An In atom (neighbours O at 2.11, 2.11, 2.13, 2.13 and 2.18 Å; nearest metal Zn at 3.00 Å; 3.53 Å from the defect) at interstitial H (charge 0; as H on metal; nearest metals Zn at 1.7 Å, Zn at 2.1 Å, Zn at 2.5 Å, Zn at 2.8 Å and Zn at 3.1 Å) in amorphous indium zinc oxide with an atomic In:Zn ratio of 1:3 was studied in LAK on r²SCAN geometries (remark: a learned potential made the glass; the structure isn't a minimum in HSE06; the isotropic part lacks core polarization; this form is never the stable one in HSE06), where its ¹¹⁵In isotropic hyperfine coupling constant equals -27.2 MHz, its ¹¹⁵In HFCC (smallest-magnitude principal component) equals -26.3 MHz, its ¹¹⁵In hyperfine coupling tensor principal component (intermediate in magnitude) equals -27.0 MHz and its ¹¹⁵In A-tensor principal value (largest by absolute value) equals -28.3 MHz. Within r²SCAN on rescaled PBEsol geometries, a free-standing [110] nanowire (d = 1.26 nm) of cubic platinum (Pt) (Fm3̄m) (periodic cell containing 23 atoms) is found to have a Fermi-level DOS per atom of 1.47 states/(eV atom). Within r²SCAN+rVV10, an isolated H adatom on the bare TiN(100) surface (remark: this method missed its lab check on barriers; the program warned about an electronic state) is found to have a minimum activation energy for surface diffusion by hopping of 0.573 eV. Within B3LYP-D4/C-PCM, the aqueous cleavage of the Si-O bond of Si(OSiH3)2(CH3)-OSiH3 (a cluster model of a low-k organosilicate) by HF with H3PO4 (3 further explicit waters, etchant at 1 mol/L, its parts already together, associative path) (remark: this method missed its lab check) is found to have a ΔG(lower → upper point) at T = 25 °C using the barrier-determining pair from ωB97M-V of 81.5 kJ/mol. the reaction MoH2(EtCp)2(g) + 14 H2O2(g) → Mo(s) + 14 CO2(g) + 24 H2(g) was studied in r²SCAN+rVV10//rev-vdW-DF2 (remark: this method missed its lab check, putting depositions too far uphill), where its reaction energy (electronic) equals -33.97 eV, its Gibbs free energy change at 200 °C for gaseous reactants and products each at 1 bar equals -51.37 eV, its Gibbs free energy change at 300 °C for gaseous reactants and products each at 1 bar equals -54.07 eV and its Gibbs free energy change at 400 °C for gaseous reactants and products each at 1 bar equals -56.81 eV. Au on C's site in C (Fd-3m) was studied in r²SCAN (remark: this charge state isn't settled), where its dNN(Au–C) at q = +1 equals 1.88 Å and its Δr(Au) from the lattice site, q = +1 equals 0.04 Å. Within r²SCAN, Al on Si's site next to interstitial C in diamond cubic Si (Fd-3m) (charge 0, C2v symmetry, local vibrational mode: the highest of 3) is found to have a ¹²C→¹³C isotope shift of the harmonic frequency for the defect's C atom of -30.9 cm⁻¹. An In atom (bonded to 6 O; 3.61 Å from the defect) at interstitial H (charge -1; as a hydroxyl; nearest metals Zn at 2.4 Å, Zn at 2.6 Å, Ga at 2.7 Å, In at 2.8 Å and In at 2.8 Å) in amorphous mixed oxide of indium, gallium and zinc in the atomic proportions 4:2:3 was studied in r²SCAN (remark: such values missed their lab check, which had only other elements; a learned potential made the glass; metals trap two of the electrons, and in HSE06 such forms are almost never as stable as charge +1; the sign means little, as η is near 1), where its C_Q (e²qQ/h) of ¹¹⁵In equals 183 MHz and its EFG asymmetry parameter η equals 0.99. Within r²SCAN, CaNiGeH (P4/nmm) (r2SCAN structure) is found to have a product of bulk resistivity and electron mean free path for current along a, with constant mean free path of 10.7 ×10⁻¹⁶ Ω m², a (ρ₀λ)_c, constant mean free path of 166 ×10⁻¹⁶ Ω m² and a ρλ (constant λ, from direction-averaged σ) of 15.5 ×10⁻¹⁶ Ω m². HCO(a) → CO(a) + H(a) on CoSi(100)-Co/Si was studied in rev-vdW-DF2 (remark: not checked against measurements), where its reaction energy relative to isolated adsorbed species, without coadsorbate interactions equals -0.78 eV. Within r²SCAN+rVV10 with HSE06 band edges, P replacing In in cubic In₃AlAs₄ (P4̄3m) (ordered alloy, chemical potentials referenced to the elemental phases) (remark: not checked against measurements) is found to have a formation energy with the Fermi level at midgap of 2.22 eV and a q minimizing the formation energy E_f(q) at EF = Eg/2 above the VBM of 2 e. Within r²SCAN+rVV10//rev-vdW-DF2, the reaction Al(CH3)3I* → Al(CH3)3* + I* on Al-terminated Al3Ta(110) (remark: this method puts whole depositions too far uphill) is found to have a reaction energy relative to isolated adsorbed species, without coadsorbate interactions of -0.67 eV. Within ωB97M-V//ωB97X-D3(BJ), the gas-phase dissociation GaHMeCl⁺ → GaMeCl + H⁺ (remark: not checked against measurements) is found to have a ΔE of dissociation at 0 K of 6.97 eV. Within r²SCAN+rVV10, Y-substituted rutile TiO₂ (8-f.u. supercell, 2 Y_Ti, 1 oxygen vacancy) (Imm2 configuration, lowest in energy of those found, (110) film with biaxial strain η = +2%) (remark: not checked against measurements; for one orientation of the dopants) is found to have an average length of the bonds to titanium of 1.925 Å, a minimum bond length around Ti of 1.766 Å, a CN_eff(Ti) of 4.9, a largest deviation of Ti from its ideal lattice site of 0.44 Å, an average length of the bonds to yttrium of 2.258 Å and a minimum bond length around Y of 2.231 Å. Within LAK on r²SCAN geometries, an In atom (bonded to 6 O; 2.72 Å from the defect) at interstitial H (charge -1; as H on metal; nearest metals In at 1.8 Å, Zn at 1.9 Å, In at 2.7 Å, Zn at 2.8 Å and Zn at 3.6 Å) in amorphous mixed oxide of indium, gallium and zinc in the atomic proportions 5:1:3 (remark: such values missed their lab check, which had only other elements; a learned potential made the glass; usually not the lowest form at this charge) is found to have a C_Q (e²qQ/h) of ¹¹⁵In of -189 MHz. the gas-phase dissociative electron attachment e⁻ + SiI(OMe)3 → Si(OMe)3⁻ + I was studied in PBE0-D3(BJ)//ωB97X-D3(BJ) (remark: not checked against measurements), where its minimum energy thermochemically required for the reaction at 0 K equals 2.27 eV. A Ga atom (with a share of the trapped electrons; neighbours O at 1.88, 1.90 and 1.92 Å; nearest metal In at 2.59 Å; 2.57 Å from the defect) at an O vacancy holding one H (charge -1; as H on metal; the missing O was bonded to 2 Ga and 1 Zn; nearest metals Zn at 1.7 Å, Ga at 1.8 Å, Ga at 2.6 Å, Zn at 2.9 Å and In at 3.2 Å) in amorphous mixed oxide of indium, gallium and zinc in the atomic proportions 2:1:2 was studied in r²SCAN (remark: a learned potential made the glass; it may ionize in a larger cell; metals trap two of the electrons, and in HSE06 such forms are almost never as stable as charge +1; includes a lasting rearrangement of the glass), where its defect-induced increase in the s-electron population of the atom's sphere equals 0.10. Trichloro(cyclopentadienyl)hafnium adsorbed on a full inhibitor layer of butanethiol (bound by BuSH → C4H9S* + ½ H2; 6.1 per nm²), less one molecule per cell, on Cu (111), bare (1.48 nm² surface unit cell, gas-phase pressure of 10 Pa) was studied in transition-state theory on optB88-vdW//r²SCAN+rVV10 (remark: not checked against measurements; with estimated vibrations), where its log10 of the equilibrium fractional coverage by the intact molecule at 250 °C, ignoring reactions equals -7.4. Si₃Ge:Al (P-4m2, 12.5% of Ge sites, [Al] = 1.5×10²¹ cm⁻³) (ordered alloy, periodically repeated neutral dopants, lattice constants fixed at the undoped r2SCAN values, no SOC) was studied in r²SCAN (remark: the same calculation in HSE06 missed its lab check), where its optical effective mass along c of the undoped host in the rigid-band approximation at the same hole concentration equals 0.374 m0 and its m_opt,⊥c of the pristine host under rigid-band hole doping to the same carrier concentration equals 0.373 m0. the reaction Ru(EtCp)(dmpd)* → Ru(EtCp)* + dmpd* on Ru(0001) (dmpd: 2,4-dimethylpentadienyl) was studied in rev-vdW-DF2 (remark: this method puts whole depositions too far uphill; an adsorbed state has a lower form, perhaps behind a barrier), where its reaction energy relative to isolated adsorbed species, without coadsorbate interactions equals -2.82 eV. the reaction SiH3CH3* → SiH2CH3* + H* on Si-terminated Mo3Si(110) was studied in rev-vdW-DF2 (remark: this method missed its lab check), where its ETS − EIS, with the adsorbed reactant as initial state equals 0.31 eV and its apparent activation energy relative to the gas-phase reactant equals -1.12 eV. An O atom (neighbours Ga at 1.81 Å (which has 4 O), Ga at 1.84 Å (4 O), Zn at 1.97 Å (4 O); 2.55 Å from the defect) at interstitial H (charge 0; as H on metal; nearest metals Zn at 1.7 Å, Ga at 2.8 Å, Ga at 2.8 Å, Zn at 3.0 Å and Zn at 3.1 Å) in amorphous mixed oxide of indium, gallium and zinc in the atomic proportions 1:3:2 was studied in HSE06 on r²SCAN geometries (remark: a learned potential made the glass; the structure isn't a minimum in HSE06; this form is never the stable one in HSE06), where its ¹⁷O isotropic hyperfine coupling constant equals -54.9 MHz, its principal ¹⁷O hyperfine coupling constant of smallest magnitude equals -46.0 MHz, its intermediate-magnitude principal value of the ¹⁷O hyperfine tensor equals -46.1 MHz and its largest-magnitude principal component of the oxygen-17 hyperfine interaction equals -72.5 MHz. Within r²SCAN+rVV10//rev-vdW-DF2, the reaction SiBrCl3* → SiCl3* + Br* on Si-terminated Mo5Si3(110) (remark: not checked against measurements) is found to have a reaction energy relative to isolated adsorbed species, without coadsorbate interactions of -1.76 eV. the surface reaction CCCCC(ads) → CCCC(ads) + C(ads) on aluminum-terminated γ-TiAl(110) was studied in rev-vdW-DF2 (remark: not checked against measurements), where its reaction energy relative to isolated adsorbed species, without coadsorbate interactions equals 0.45 eV. Within r²SCAN+rVV10//rev-vdW-DF2, the reaction Rh(acac)(cod)(g) + 41/6 Zn(C2H5)2(g) → Rh(s) + 41/6 Zn(g) + CH2CO(g) + 56/3 C2H4(g) + CO(g) + 16/3 H2(g) (acac: acetylacetonate, cod: 1,5-cyclooctadiene) (remark: this method missed its lab check, putting depositions too far uphill) is found to have a reaction energy (electronic) of 23.64 eV, a Gibbs free energy change at 200 °C for gaseous reactants and products each at 1 bar of 5.20 eV, a Gibbs free energy change at 300 °C for gaseous reactants and products each at 1 bar of 1.81 eV and a Gibbs free energy change at 400 °C for gaseous reactants and products each at 1 bar of -1.55 eV. trimethylaluminum (TMA) adsorbed on clean Co(0001) (coverage 1.19 per nm², reacted: split into AlCH3 (on Co) and 2 × CH3 (on Co), 2 Al-C bonds opened) was studied in r²SCAN+rVV10 (remark: this method missed its lab check; counts from the monomer, though the vapour can be largely dimers), where its reactive chemisorption energy, gas-phase reference (negative = exothermic) equals -2.39 eV. Within r²SCAN+rVV10, SrTiO₃ in its perovskite form ((111) film, +0.5% epitaxial strain, Cc phase) (remark: not checked against measurements; its symmetry isn't settled) is found to have a CN_eff(Ti) of 5.9, a largest deviation of Ti from its ideal lattice site of 0.08 Å and a largest deviation of O from its ideal lattice site of 0.13 Å. OsAl (Pm-3m) (stoichiometric crystal) was studied in r²SCAN + transition-state theory with r²SCAN vibrations (remark: this method missed its lab check on diffusion in compounds; uses lower magnetic states in which it wasn't relaxed; a lower path may exist), where its activation energy for net-transport (not tracer) diffusion of Os at 300 °C equals 4.35 eV, its lg D of Os at 100 °C, mass-transport diffusivity rather than tracer diffusivity, D in cm² s⁻¹ equals -60.2, its lg D of Os at 300 °C, mass-transport diffusivity rather than tracer diffusivity, D in cm² s⁻¹ equals -39.7, its lg D of Os at 400 °C, mass-transport diffusivity rather than tracer diffusivity, D in cm² s⁻¹ equals -34.0, its pre-exponential term D0 of Os diffusion (net transport, not tracer) equals 0.04 cm²/s and its activation volume for net-transport (non-tracer) diffusion of Os equals 1.12 atomic volumes. Within ωB97X-D3(BJ), gaseous BMe(OMe)⁺ (singlet, cation of: methoxo(methyl)boron) is found to have a ZPE correction of 2.250 eV. Within transition-state theory on optB88-vdW//r²SCAN+rVV10, the reaction HfCp(NMe2)3 → C11H22HfN3* + H* (by C-H scission; HfCp(NMe2)3 = (cyclopentadienyl)tris(dimethylamido)hafnium) at a full inhibitor layer of butanethiol (bound by BuSH → C4H9* + S* + ½ H2; 2.7 per nm²), less one molecule per cell, on W (110), bare (1.48 nm² surface unit cell, gas-phase pressure of 10 Pa) (remark: not checked against measurements; an unconfirmed saddle; assumes that the H is carried off; with estimated vibrations) is found to have a lg(r_net / s⁻¹) per site, competing pathways excluded, T = 150 °C of 4.1, a lg(r_net / s⁻¹) per site, competing pathways excluded, T = 250 °C of 3.0 and a lg(r_net / s⁻¹) per site, competing pathways excluded, T = 350 °C of 1.4. Within PBEsol on rescaled r²SCAN geometries, a freestanding 0.23 nm (100) film of cubic zirconium mononitride (ZrN) (Fm3̄m) (1 ML thick) (remark: a slightly lower magnetic state may exist) is found to have a Fermi-level DOS per atom of 0.848 states/(eV atom). the SnCl₂I + Cl channel of gas-phase SnCl₃I dissociation was studied in ωB97M-V//ωB97X-D3(BJ) (remark: not checked against measurements), where its bond dissociation energy at 0 K equals 3.50 eV.